First-principles data

orthorhombic intermetallic RhBi3 (Pnma, No. 62) / DFT (r2SCAN) / ρ: 10.93 g cm⁻³ / cohesion energy: 3.19 eV/atom / D(E_F): 0.53 per eV per atom [expt.: density = 11.34 g/cm³ (powder, 293 K, annealed at 250 C, immersion in CCl4)]
monoclinic sodium bismuth disulfide (C2/c, No. 15) / r²SCAN+rVV10 / ρ: 5.27 g cm⁻³ / energy relative to competing phases: 8 meV per atom / cohesion energy: 3.34 eV/atom
cubic Rb2LiSbCl6 (Fm-3m, No. 225) / hybrid DFT (HSE06) / computed minimum vertical gap between the valence and conduction bands: 4.19 eV / computed SOC-corrected band gap: 3.51 eV
zincblende aluminum monophosphide (F-43m, No. 216) / r²SCAN+rVV10 / ρ: 2.36 g cm⁻³ / energy relative to competing phases: -562 meV per atom / cohesion energy: 4.39 eV/atom [expt.: density = 2.4 g/cm³ (cubic, 300 K), cohesive energy = 4.26 eV per atom (bulk 3D crystal)]
cubic intermetallic HfMo (Fd-3m, No. 227) / DFT (r2SCAN) / magnetic moment per atom: 0.00 μB/atom
AlSi23C23N (Cm) / DFT (r2SCAN) / ρ: 3.23 g cm⁻³ / cohesion energy: 6.39 eV/atom
rhombohedral Zr6As5N2H2 (R-3m, No. 166), (0001) face / r²SCAN+D4 / workfunction: 2.04 eV
Co2VF6 (P42/mnm), element: Co / r²SCAN+U+V / average Hubbard interaction ⟨U⟩ by the linear-response (LR) method at the r2SCAN level: 6.12 eV / average metal–ligand intersite Hubbard V from linear response (r2SCAN): 0.91 eV
orthorhombic barium hafnium nitride (BaHf6N8) (Pmm2, No. 25) / r²SCAN+rVV10 / atomic volume: 14.0 Å3/atom
rhombohedral silver rhodium sulfide (AgRhS2) (R-3m, No. 166) / hybrid DFT (HSE06) / computed band gap E_g: 1.61 eV
tetragonal K3TlNbO3F3 (I4mm, No. 107) / G0W0 from r²SCAN (with r²SCAN's spin-orbit coupling added) / minimum vertical band gap from one-shot GW with spin-orbit coupling: 4.57 eV / smallest vertical gap minus band gap by single-shot GW including spin-orbit effects: 0.94 eV
trigonal Ge3B7As3N7 (P-3, No. 147) / hybrid DFT (HSE06) / computed band gap E_g: 1.17 eV
hexagonal intermetallic BaCo2Al9 (P6/mmm, No. 191), (11-20) face, spin-unpolarized / DFT (r2SCAN) / specific surface energy: 1.51 J m⁻²
Cd2HfO4 (Pbam) / hybrid DFT (HSE06) / atomic volume: 13.0 Å3/atom
orthorhombic intermetallic TiNiRh2 (Cmcm, No. 63), neutral Ti monovacancy / DFT (r2SCAN) / change in total cell magnetization due to one vacancy: 1.6 μB
orthorhombic cadmium zinc beryllium selenide (Cd2ZnBeSe4) (Pmn21, No. 31) / hybrid DFT (HSE06) / computed band gap E_g: 2.19 eV
hexagonal Ta36TlSi17C18 (P-6m2, No. 187), (0001) face / DFT (r2SCAN) / specific surface energy: 2.54 J m⁻²
Sc4Zr2Nb4SnC8 (P2/m) / DFT (r2SCAN) / magnetic moment per atom: 0.00 μB/atom
La2CdSe4 (I-42d) / hybrid DFT (HSE06) / computed minimum vertical gap between the valence and conduction bands: 1.97 eV / computed SOC-corrected band gap: 1.81 eV
monoclinic sodium tantalum molybdenum oxide (NaTaMoO6) (C2/c, No. 15) / DFT (r2SCAN) / E_ST (electron): 1.09 eV / energy of the self-trapped electron level below the conduction band edge: 2.42 eV / self-trapping energy E_ST of an electron polaron on a metal or metalloid atom: 1.09 eV
tetragonal CdF2·2H2O (P42/nmc, No. 137) / r²SCAN+rVV10 / atomic volume: 9.0 Å3/atom
monoclinic intermetallic Ba2AgIn3 (Cm, No. 8) / DFT (r2SCAN) / E_f: -0.53 eV/atom
rhombohedral gadolinium copper gold oxide (Gd14Cu13AuO42) (R-3, No. 148) / DFT (r2SCAN) / E_f: -2.16 eV/atom
triclinic manganese vanadium oxide (Mn3V3O8) (P1, No. 1) / DFT (r2SCAN) (remark: the magnetic order is undecided) / largest atom-resolved magnetic moment: 4.06 μB / saturation magnetization: 0.00 T
rhombohedral Ni2SiP3 (R-3, No. 148) / DFT (LDA) / ρ: 5.04 g cm⁻³ / energy relative to competing phases: 121 meV per atom / D(E_F): 0.34 per eV per atom
LiCu3Co6O12 (P-31m) / DFT (r2SCAN) (remark: the magnetic order is undecided) / magnetic moment per atom: 0.01 μB/atom
monoclinic Zr8CN2 (C2/m, No. 12) / DFT (r2SCAN) / atomic volume: 18.0 Å3/atom
rhombohedral Zr8O2N7 (R-3m, No. 166) / DFT (r2SCAN) / bulk modulus K: 161 GPa
RhIrGe2 (Pmn21), (100) surface / DFT (r2SCAN) / workfunction: 4.71 eV
RePt6Ge (Fm-3m), (110) surface / DFT (r2SCAN) / specific surface energy: 1.52 J m⁻²
Bi3B4Br5 (P1), (01-1) surface / r²SCAN+rVV10 / specific surface energy: 0.19 J m⁻²
cubic zirconium carbide (ZrC53) (F-43m, No. 216) / hybrid DFT (HSE06) / magnetic moment per atom: 0.00 μB/atom